DFT results

| Formula | Symmetry | Theory | Result |
|---|---|---|---|
| Hf₂VSi₂ | P4/mbm | DFT (r2SCAN) | ⟨V_Bader⟩(Hf) 14.6 Å^3; ⟨V_Bader⟩(V) 13.8 Å^3; ⟨V_Bader⟩(Si) 19.7 Å^3 |
| KVTeO₆ | P3̄1c | DFT (r2SCAN) | effective mass of electrons 1.20 mₑ |
| Bi2FeO6 | P42/mnm | r2SCAN+U | volume dependence of the magnetic moment, ∂ln m/∂ln V 0.14; incompressibility K 154 GPa |
| Sr4CuZnW2O12 | P4/m | r2SCAN+U | occupation n_2p per O atom 5.1; occupied O 2p band center relative to the valence band maximum -2.69 eV |
| NiSc2N2 | I4/mmm | DFT (r2SCAN) | D(EF) 0.15 per eV per atom |
| TlBiCuCl6 | C2 | r2SCAN+U+rVV10 | principal EFG component Vzz at the Cu site -15.2 ×10²¹ V/m²; Cu quadrupolar asymmetry parameter ηQ 0.02; absolute value of the nuclear quadrupole coupling constant of copper 81.1 MHz; maximum copper nuclear quadrupole resonance (NQR) frequency 40.5 MHz |
| ordered BaMg₀.₅Zn₁.₅Ga₂ | P4̄m2 | DFT (r2SCAN) | reflection dip wavelength λ_dip 630 nm; R_min at the reflectivity dip 48 % |
| Sr₂CaSe₃ | Immm | r2SCAN+rVV10 | principal EFG component Vzz at the Sr site -0.54 ×10²¹ V/m²; Sr quadrupolar asymmetry parameter ηQ 0.95; absolute value of the nuclear quadrupole coupling constant of strontium 4.00 MHz; maximum strontium nuclear quadrupole resonance (NQR) frequency 0.615 MHz; principal EFG component Vzz at the Ca site 0.75 ×10²¹ V/m²; Ca quadrupolar asymmetry parameter ηQ 0.51 |
| Sr₅Ca₆ | Immm | DFT (r2SCAN) | volume 50 Å^3/atom |
| AcGaIrO₆ | P312 | r2SCAN shifted to the HSE06 gap | calculated absorption edge offset above Eg 0.15 eV; photon energy hν at the 10 per micron onset of direct absorption 2.30 eV; linear absorption coefficient (direct transitions, 589 nm) 3.6 per μm; ideal solar conversion efficiency of a 0.5 micron thick PV cell without phonon-assisted absorption 22.7 % |
| Ca2Pd5Pt5 | Pmmm | DFT (r2SCAN) | unscreened intraband plasma energy 4.61 eV; unscreened plasma energy (minimum over polarisation directions) 3.92 eV; lowest-energy plasmon 7.20 eV; plasmonic figure of merit −ε′/ε″ at 633 nm 0.55; solar absorptance αs (opaque) 31 %; daylight transmittance of a 10 nm film 23 % |
| Rb2HfMoN4 | I-4 | r2SCAN shifted to the HSE06 gap | static refractive index n(0) 2.33; electronic part of the relative permittivity (εel) 5.44; 589 nm refractive index 2.52; long-wavelength Δn 0.007; birefringence at a wavelength of 589 nm 0.010; Abbe number (νd) 8.3 |
| TaNi₂Ir | P4/mmm | DFT (r2SCAN) | heat of formation -0.5 eV atom⁻¹ |
| BaAgAl | C2/m | DFT (r2SCAN) | Im ε_inter at ħω = 3 eV 10; Im ε_inter at ħω = 5 eV 3.3 |
| Li₃La₂NpSe₆ | C2/m | r2SCAN+rVV10 | effective mass of holes at 12° to the a-axis 4.8 mₑ; m*h,b 8.2 mₑ; hole effective mass at 12° from the normal to the ab plane 12 mₑ |
| Mg5Ga | P-6m2 | DFT (r2SCAN) | Im ε_inter at ħω = 3 eV 3.6; Im ε_inter at ħω = 5 eV 0.80 |